First-principles data

crystal	space group	system	functional	remark	double donor level (2+/1+) above Ev [eV]	double donor level (2+/1+) below Ec [eV]	donor level (1+/0) above Ev [eV]	donor ionization energy (1+/0) [eV]
Ba3ZnPtO6	R-3c	O vacancy	r2SCAN with HSE06 band edges	further charges may be stable	0.53	3.78	1.35	2.96